DFT results

formula; system; method; calculated max. energy gap near EF [eV]; calculated ε(lowest unoccupied) − ε(highest occupied) [eV]
vanadium tetrafluoride; Mo replacing vanadium in a sheet, 1 in 4; r2SCAN; 2.111; 0.000